{"compound": "the 180° domain wall on (11-20) in wurtzite AlN", "system": "the armchair inversion boundary, at -1% biaxial strain across the polar axis", "method": "r2SCAN meta-GGA", "remark": "not checked against measurements", "E_DW [mJ/m²]": 299, "activation energy per unit area for moving the entire domain wall one step [mJ/m²]": 337.9, "change in polarization across the domain wall [μC/cm2]": 278.8}
{"compound": "the 180° domain wall on (010) in polar orthorhombic (Pca21) ZrO2", "system": "with the tetragonal pattern reversed and the polar layers in register, which is locally Pbca, strained across the polar axis by -3% along a and 0% along b", "method": "r2SCAN meta-GGA", "remark": "not checked against measurements", "E_DW [mJ/m²]": -34.4, "E_b for whole-wall migration by one step, oxygen staying within its cation tetrahedron [mJ/m²]": 317.6, "ΔP across the domain wall with O confined to its cation tetrahedron [μC/cm2]": 112.8}